Simulation summary

Compound, Symmetry, Functional, Result
Ti3GeN2, "R3m, #160", "phonons alone in r2SCAN, at 300 K", mean free path of electrons at 300 K in r2SCAN 4.0 nm
Na2Ga2S3, "C2/m, #12", r2SCAN, density 3.14 g/cm³; energy above competing phases -39 meV/atom; cohesive energy 3.49 eV/atom
RbSrHfF7, "Cmcm, #63", r2SCAN, density 4.50 g/cm³; energy above competing phases 19 meV/atom; cohesive energy 5.47 eV/atom
wolframite InTaO4, -, r2SCAN, electronic permittivity by r2SCAN 4.50
ordered Sn0.5Ge0.5I2, "Pmm2, #25", r2SCAN, density-of-states mass of the electrons 0.98 mₑ; electron mass in the lightest direction 0.08 mₑ; electron mass in the heaviest direction 49.24 mₑ; electrons' distance to the next band at their edge 0.77 eV; density-of-states mass of the holes 0.90 mₑ; hole mass in the lightest direction 0.39 mₑ
NaNbS3, "R3c, #161", r2SCAN, electronic permittivity by r2SCAN 10.63
CrSnSe2, Cmcm, r2SCAN+rVV10, density 5.35 g/cm³; cohesive energy 3.56 eV/atom
NaAg(NO3)2, "R-3, #148", TASK, computed excess of the least direct gap over the band gap in TASK 0.15 eV
CaMgBi2, "P4/nmm, #129", "phonons alone in PBEsol, at 300 K", mean free path of electrons at 300 K 6.6 nm
Na5In2S2, "Cmcm, #63", r2SCAN+rVV10, net magnetic moment 0.00 μB per atom
Ba5Zr5Ge2S19, "P2_1/m, #11", r2SCAN+rVV10, static dielectric constant 46.1
Hf2SbTe, "P-6m2, #187", rev-vdW-DF2, net magnetic moment 0.00 μB per atom